Compound	Symmetry	System	Functional	Remark	eQV_zz/h at the ¹⁷O nucleus [MHz]	Integrated spin magnetization in the atom's Voronoi volume [electrons]
monoclinic HfO2	No. 14	Ru substitutional on Hf (Ru_Hf), charge 0, spin 1, about C1 symmetry, nucleus: O with 3 Hf at 2.15 to 2.28 Å and 1 Ru at 2.19 Å, 2.19 Å from the atom with the most spin	r2SCAN on HSE06 geometries	-	-2.67	0.027
α-quartz SiO2	No. 154	Cr substitutional on Si (Cr_Si), charge 0, spin 1, about C2 symmetry, nucleus: O with 1 Si at 1.62 Å and 1 Cr at 1.74 Å, 1.74 Å from the atom with the most spin, mean of 2 alike, the lower in isotropic coupling's size of 2 such	r2SCAN on HSE06 geometries	-	-4.26	0.052
α-Al2O3	-	Mg substitutional on Al (Mg_Al), charge 0, spin 1/2, about C1 symmetry, nucleus: O with 3 Al at 1.87 to 2.05 Å and 1 Mg at 2.34 Å, with the most spin	r2SCAN on HSE06 geometries	-	-9.29	0.575
ZnGaInO4	No. 10	native Ga interstitial (Ga_i), Ga and Zn ordered in rows, charge +2, spin 1/2, about Cs symmetry, nucleus: O with 1 Ga at 1.91 Å, 1 Zn at 2.08 Å and 2 In at 2.22 Å, 2.96 Å from the atom with the most spin, mean of 2 alike	r2SCAN on HSE06 geometries	this charge is never the stable one	-2.61	0.079